Simulation summary

Cu1 Fe1 O6 Te1 (P42nm) / r2SCAN+U / modulus of rigidity (G) 98.1 GPa / elastic modulus 252 GPa / negative ratio of transverse to axial strain 0.29 / D_calc 6.01 g cm⁻³ / modulus of hydrostatic compression 194 GPa / universal elastic anisotropy index 1.2
barium tin oxide Ba4Sn3O10 (I4/mmm) / r2SCAN / modulus of rigidity (G) 75.7 GPa / elastic modulus 191 GPa / negative ratio of transverse to axial strain 0.26 / D_calc 6.91 g cm⁻³ / modulus of hydrostatic compression 133 GPa / universal elastic anisotropy index 0.09
gamagarite (Ba2FeV2O8(OH)) / r2SCAN+U / modulus of rigidity (G) 40.5 GPa / elastic modulus 104 GPa / negative ratio of transverse to axial strain 0.29 / D_calc 4.66 g cm⁻³ / modulus of hydrostatic compression 80.8 GPa / universal elastic anisotropy index 0.26
O7 P2 W1 (P21) / r2SCAN+U / modulus of rigidity (G) 34.9 GPa / elastic modulus 89.6 GPa / negative ratio of transverse to axial strain 0.28 / D_calc 4.29 g cm⁻³ / modulus of hydrostatic compression 57.8 GPa / universal elastic anisotropy index 5.4
Sr2Pd2Ga (Immm) / r2SCAN / modulus of rigidity (G) 24.3 GPa / elastic modulus 63.3 GPa / negative ratio of transverse to axial strain 0.30 / D_calc 6.26 g cm⁻³ / modulus of hydrostatic compression 51.7 GPa / universal elastic anisotropy index 0.40
Sr3TbRhO6 (R-3c) / r2SCAN / modulus of rigidity (G) 65.1 GPa / elastic modulus 165 GPa / negative ratio of transverse to axial strain 0.27 / D_calc 6.57 g cm⁻³ / modulus of hydrostatic compression 117 GPa / universal elastic anisotropy index 0.33
Ag2MgTeSe4 (Imma) / r2SCAN / modulus of rigidity (G) 24.7 GPa / elastic modulus 65.7 GPa / negative ratio of transverse to axial strain 0.33 / D_calc 6.33 g cm⁻³ / modulus of hydrostatic compression 65.1 GPa / universal elastic anisotropy index 0.25
strontium zinc gallium silicide SrZn2GaSi (Imm2) / r2SCAN / modulus of rigidity (G) 46.9 GPa / elastic modulus 113 GPa / negative ratio of transverse to axial strain 0.21 / D_calc 5.39 g cm⁻³ / modulus of hydrostatic compression 63.7 GPa / universal elastic anisotropy index 0.15
Pt9Al2Sb (P4/mmm) / r2SCAN / modulus of rigidity (G) 74.4 GPa / elastic modulus 202 GPa / negative ratio of transverse to axial strain 0.36 / D_calc 17.4 g cm⁻³ / modulus of hydrostatic compression 233 GPa / universal elastic anisotropy index 0.08
barium copper bismuth antimonide BaCu2BiSb (P4/nmm) / r2SCAN+rVV10 / modulus of rigidity (G) 28.6 GPa / elastic modulus 74.5 GPa / negative ratio of transverse to axial strain 0.30 / D_calc 8.17 g cm⁻³ / modulus of hydrostatic compression 62.9 GPa / universal elastic anisotropy index 0.25
Ni6Zn5Al intermetallic (P2/m) / r2SCAN / modulus of rigidity (G) 74.8 GPa / elastic modulus 196 GPa / negative ratio of transverse to axial strain 0.31 / D_calc 8.43 g cm⁻³ / modulus of hydrostatic compression 171 GPa / universal elastic anisotropy index 2.1
CsRbTe5 (Cm) / r2SCAN+rVV10 / modulus of rigidity (G) 8.8 GPa / elastic modulus 22.6 GPa / negative ratio of transverse to axial strain 0.28 / D_calc 5.03 g cm⁻³ / modulus of hydrostatic compression 16.9 GPa / universal elastic anisotropy index 1.8